Computed values

| formula | symmetry | method | result |
|---|---|---|---|
| Ti4PdBi2 | I4/mcm | DFT (r2SCAN) | highest spin moment in any atom-centred sphere 0.94 Bohr magnetons; altermagnetic stabilisation energy, min E_other − min EAM -20 meV per magnetic atom |
| Li2AcPuO6 | R-3 | r²SCAN+U | highest spin moment in any atom-centred sphere 1.25 Bohr magnetons |
| Cr2C | Pnma | DFT (r2SCAN) | highest spin moment in any atom-centred sphere 1.66 Bohr magnetons; altermagnetic stabilisation energy, min E_other − min EAM -42 meV per magnetic atom |
| Ti4FeRu3 | Pmmm | DFT (r2SCAN) | highest spin moment in any atom-centred sphere 1.07 Bohr magnetons |